Al2Pt9Co (space group P4/mmm) was studied in r²SCAN, where its states at Fermi level with spin-orbit coupling equals 0.69 per eV per atom and its cohesive energy with spin-orbit coupling equals 5.34 eV/atom.
Within r²SCAN, monoclinic HfO2 (space group P21/c) is found to have a hole mass (along b) of 1.5 m_e, a hole mass (along c) of 2.2 m_e and a hole mass (normal to the bc plane) of 15 m_e.
Within r²SCAN, the 119Sn Mössbauer spectrum of Ba2AgZnSn2 (space group P-6m2) is found to have a mean isomer shift against CaSnO3 or SnO2 of 1.90 mm/s.
Within r²SCAN, AuCu2Y5 (space group I4/mcm) is found to have a net spin moment (with spin-orbit coupling) of 1.49 μB per formula unit.
Within r²SCAN, Ti3AlN4 (space group Pm-3m) is found to have a shear modulus of 200 GPa, a Young's modulus of 487 GPa, a Poisson ratio of 0.22, a density of 5.07 g/cm³, a hydrostatic bulk modulus of 287 GPa and a universal anisotropy index of 0.00.
Zr2Mg (space group I4/mmm) was studied in r²SCAN, where its shear modulus equals 30.5 GPa, its Young's modulus equals 78.6 GPa, its Poisson ratio equals 0.29, its density equals 4.92 g/cm³, its hydrostatic bulk modulus equals 61.9 GPa and its universal anisotropy index equals 2.6.
GaAgBa4 (space group P4/mmm) was studied in r2SCAN+rVV10, where its states at the Fermi level equals 0.73 per eV per atom.
Within r²SCAN, Ir4RuTi5 (space group P4/mmm) is found to have a field gradient Vzz (Ru) of -3.23 ×10²¹ V/m², a field gradient's asymmetry (Ru) of 0.00, a quadrupole coupling size (Ru) of 35.9 MHz and a highest NQR line (Ru) of 10.8 MHz.
Within r²SCAN, SnRh2La2 (space group C2/c) is found to have a unscreened plasma energy of free electrons of 2.53 eV, a least unscreened plasma energy over polarisations of 2.36 eV, a lowest plasmon of 11.81 eV, a sunlight absorbed by an opaque piece of 46 %, a daylight through a 10 nm film of 24 % and a width of hyperbolic range of 0.00 eV.
AlAg2AsS4 (space group P1) was studied in r²SCAN, where its bulk over shear modulus equals 2.50, its longitudinal sound speed equals 3.19 km/s, its transverse sound speed equals 1.63 km/s, its mean sound speed equals 1.82 km/s, its Debye temperature equals 192 K and its minimum lattice thermal conductivity equals 0.45 W/(m K).
C8H18BrLiN2O4 (space group Fdd2) was studied in r2SCAN+rVV10, where its quadrupole coupling size (N) equals 1.67 MHz, its highest NQR line (N) equals 1.27 MHz, its field gradient Vzz (Br) equals -1.47 ×10²¹ V/m², its field gradient's asymmetry (Br) equals 0.37, its quadrupole coupling size (Br) equals 10.9 MHz and its highest NQR line (Br) equals 5.60 MHz.
NpScMgO6 (space group P-31c) was studied in r²SCAN, where its calculated band gap equals 1.2 eV.
PaNaCl5 (space group C2/c) was studied in r2SCAN+rVV10, where its magnetic moment equals 0.0 μB per atom.
Within r²SCAN, Al2Cu2Pd2ZrHf (space group P-4m2) is found to have an elastic constant (C11) of 221 GPa, an elastic constant (C12) of 104 GPa, an elastic constant (C13) of 140 GPa, an elastic constant (C33) of 184 GPa, an elastic constant (C44) of 57.5 GPa and an elastic constant (C66) of 22.3 GPa.
Within r²SCAN, KCdAu3C6N6 (space group P312) is found to have a hole mass (in the ab plane) of 1.0 m_e and a hole mass (along c) of 9.9 m_e.
Within r2SCAN shifted to the HSE06 gap, NpNa6O6 (space group R-3) is found to have a refractive index at long wavelengths of 1.73, an electronic permittivity of 2.98, a refractive index at 589 nm of 1.76, a birefringence at long wavelengths of 0.018, a birefringence at 589 nm of 0.020 and a Abbe number of 32.